Computed values

compound  space group  system  theory  remark  result
HfZrAg  I4mm  -  PET-MAD-S 1.6 (machine-learned potential)  -  V/N 20.9 Å³ per atom
AgAs2BiSe6  -  two-dimensional crystal  revTPSS  -  m_h* (harmonic average over directions) 0.306 mₑ
Cs3KAg2Sb2  Pm  -  HSE  -  E_f -0.45 eV per atom
Ba3Sc2Cr2As2O5  I4/mmm, no. 139  (100)-plane biaxial strain: -1%  GGA-PBEsol  -  V/N 17.0 Å³ per atom
Rb2ZnSnTe4  I-42m  -  r²SCAN  -  V/N 36.0 Å³ per atom
NbAs  I41md  -  BEEF-vdW  -  E_f -0.63 eV per atom
Nb4Ru2Mo3  P-3m1  -  PET-OMat-S (machine-learned potential)  -  E_f -0.14 eV per atom
Y2Ge2Te7  C2/m, no. 12  -  GGA-PBEsol  -  mean bond length between the Y site and its 6 nearest neighbours 3.064 Å
MnV4Co2Pd  I4/mmm, no. 139  -  r²SCAN  doubtful  V/N 13.0 Å³ per atom
HfMnAu6  C2/m, no. 12  +2.4% uniaxial deformation along [010]  PBEsol+DMFT  -  calculated bandgap energy 0.00 eV
Nb2NiBi  P21/m  +1% biaxial strain in the (010) plane  HSE  -  calculated bandgap energy 0.00 eV
AgPd4Sn  F-43m, no. 216  using the AgCu4Sn cell parameters  GGA-PBEsol  -  average DOS within approximately ±0.2 eV of the Fermi level 0.518 states/eV per atom; arithmetic mean of the Voigt and Reuss shear moduli 74.91 GPa; Young's modulus E in the Hill approximation 209.9 GPa; elastic constant C11 426.7 GPa; elastic constant C12 315.7 GPa; elastic constant C44 91.55 GPa
La2YCu3O6  C2/m  -  BLYP  -  calculated lowest direct bandgap 2.731 eV
KGaC2O6  R-3, no. 148  -  r²SCAN  -  ρ_calc 3.193 g/cm^3; average nearest-neighbor distance ⟨d_NN⟩ 1.499 Å; cell length a 4.762 Å; c lattice constant 18.18 Å; mean bond length between the Ga site and its 6 nearest neighbours 1.975 Å
Co5CuIn6  Cmmm  -  TM  doubtful: it includes the strain energy of another functional's geometry  E_f 0.04 eV per atom
FeGaAl  I4mm, no. 107  under an applied pressure of 2 GPa  r²SCAN  -  V/N 12.3 Å³ per atom
RbCoS2  R-3m  -  PET-OMat-S (machine-learned potential)  without LO-TO splitting  highest phonon wavenumber at q = 0 (without LO–TO splitting) 326 cm^-1
CdMgSeTe  Pmn2_1, no. 31  -  LDA  doubtful: it includes the strain energy of another functional's geometry  E_f -0.74 eV per atom
Cu4Zr2Te5S  Cm  +3% biaxial strain in the (001) plane  HSE  -  calculated lowest direct bandgap 1.102 eV; E(ε) − E(0) 11.58 meV per atom; mean in-plane stress σ_∥ (positive = tensile) 2.550 GPa
Zn2SSe  Cm, no. 8  +0.5% uniaxial deformation along [100]  HSE06@PBE  -  calculated lowest direct bandgap 2.690 eV
Re2SnS6  P3m1, no. 156  -  r2SCAN+D3(BJ)  -  average DOS within approximately ±0.2 eV of the Fermi level 0.427 states/eV per atom
Hf7ZrC2N2  Pmm2, no. 25  -  MACE-MPA-0 (machine-learned potential)  -  lowest zone-center optical phonon frequency (negative if imaginary) 26.44 cm^-1
Ta5In11  P4mm  -  GGA-PBEsol  -  calculated bandgap energy 0.00 eV
LiLuNiSi  F-43m, no. 216  -  HSE  -  E_f -0.60 eV per atom